Calculated properties

bare TiC(100) versus amorphous SiO2 with 4.1 OH per nm², initial uptake of MoCl5 after the inhibitor (dimethylamino)trimethylsilane (100 Pa; a full layer wherever it stays), precursor at 10 Pa; transition-state theory on optB88-vdW//r²SCAN+rVV10 (no better than guessing on published processes) (remark: r2SCAN+rVV10 missed its lab check on sticking probabilities; first steps on ideal surfaces, not a film's selectivity; one patch of a glass that a learned potential made; the slab has a lower form; this approach missed its lab check on selectivity); log10 of the uptake rate on TiC(100) over that on SiO2 (250 °C) 13.7